Calculated properties

Compound, Theory, r_Ta–Si (new bond in product 1) [angstrom], Ta–Si Mayer bond order in the first product (new bond), Hirshfeld partial charge on the Ta atom of the first product [e], Length of the newly formed H–O bond in the second product [angstrom], Mayer bond order (MBO) of the newly formed H–O bond in the second product
the gas-phase silylation Ta(CH3O)5 + SiH4 → Ta(CH3O)4(SiH3) + CH3OH, ωB97X-D3(BJ), 2.63, 0.97, 0.72, 0.96, 0.98